amorphous HfO2 surface with an OH density of 6.7 nm⁻², MoCl5 adsorbed on a full inhibitor layer of aniline (bound by aniline + OH* → C6H6N* + H2O; 4.2 per nm²), A = 1.19 nm², P = 10 Pa by transition-state theory on HSE06-D3(BJ)//r2SCAN+rVV10 (remark: not checked against measurements; one patch of a glass that a learned potential made; the adsorbed precursor is ionized, so this holds only at about one per cell; with estimated vibrations) -> log10 of the equilibrium fractional coverage by the intact molecule at 400 °C, ignoring reactions -6.1
amorphous SiO2 surface with an OH density of 4.1 nm⁻², bis(cyclopentadienyl)ruthenium adsorbed on a full inhibitor layer of (dimethylamino)trimethylsilane (bound by SiMe3(NMe2) + H* → SiC3H9* + C2H7N; 2.8 per nm²), A = 1.45 nm², P = 10 Pa by transition-state theory on rev-vdW-DF2//r2SCAN+rVV10 (remark: not checked against measurements; one patch of a glass that a learned potential made; the slab has a lower form; with estimated vibrations) -> log10 of the equilibrium fractional coverage by the intact molecule at 250 °C, ignoring reactions -8.9
bare TiN(100) surface, bis(ethylcyclopentadienyl)ruthenium adsorbed on a full inhibitor layer of methanethiol (bound by MeSH → CH3S* + ½ H2; 6.2 per nm²), A = 1.78 nm², P = 10 Pa by transition-state theory on rev-vdW-DF2//r2SCAN+rVV10 (remark: not checked against measurements; with estimated vibrations) -> log10 of the equilibrium fractional coverage by the intact molecule at 250 °C, ignoring reactions -8.7
amorphous Si3N4 film surface with NH2 and NH site densities of 4.3 and 4.3 nm⁻², respectively, tricarbonyl(cycloheptatriene)molybdenum adsorbed on a full inhibitor layer of acetylacetone (enol) (bound by Hacac + NH2* → C5H7O2* + NH3; 3.4 per nm²), A = 1.16 nm², P = 10 Pa by transition-state theory on rev-vdW-DF2//r2SCAN+rVV10 (remark: not checked against measurements; one patch of a glass that a learned potential made; the slab has a lower form; with estimated vibrations) -> log10 of the equilibrium fractional coverage by the intact molecule at 250 °C, ignoring reactions -9.3
bare Ru(0001) surface, (2,4-dimethylpentadienyl)(ethylcyclopentadienyl)ruthenium adsorbed on a full inhibitor layer of butanethiol (bound by BuSH → C4H9S* + ½ H2; 5.7 per nm²), A = 1.57 nm², P = 10 Pa by transition-state theory on rev-vdW-DF2//r2SCAN+rVV10 (remark: not checked against measurements; with estimated vibrations) -> log10 of the equilibrium fractional coverage by the intact molecule at 250 °C, ignoring reactions -11.6
bare W(110) surface, bis(diethylamino)silane adsorbed on a full inhibitor layer of butanethiol (bound by BuSH → C4H9* + S* + ½ H2; 2.7 per nm²), A = 1.48 nm², P = 10 Pa by transition-state theory on optB88-vdW//r2SCAN+rVV10 (remark: not checked against measurements; with estimated vibrations) -> log10 of the equilibrium fractional coverage by the intact molecule at 250 °C, ignoring reactions -4.7
amorphous Al2O3 surface with an OH density of 7.2 nm⁻², methanesulfonic acid adsorbed, A = 1.11 nm², P = 10 Pa by transition-state theory on r2SCAN+rVV10 (remark: not checked against measurements; one patch of a glass that a learned potential made; the slab has a lower form) -> log10 of the equilibrium fractional coverage by the intact molecule at 250 °C, ignoring reactions -0.5
bare Mo(110) surface, bis(2,4-dimethylpentadienyl)ruthenium adsorbed, A = 1.12 nm², P = 10 Pa by transition-state theory on rev-vdW-DF2//r2SCAN+rVV10 (remark: this method missed its lab check on desorption; the adsorbed molecule has a nearly broken bond) -> log10 of the equilibrium fractional coverage by the intact molecule at 250 °C, ignoring reactions 0.0
bare Cu(111) surface, methoxo(methyl)bis(methylcyclopentadienyl)hafnium adsorbed on a full inhibitor layer of ethanol (bound by EtOH → C2H5O* + ½ H2; 4.7 per nm²), A = 1.48 nm², P = 10 Pa by transition-state theory on r2SCAN+rVV10 (remark: not checked against measurements; with estimated vibrations) -> log10 of the equilibrium fractional coverage by the intact molecule at 250 °C, ignoring reactions -9.6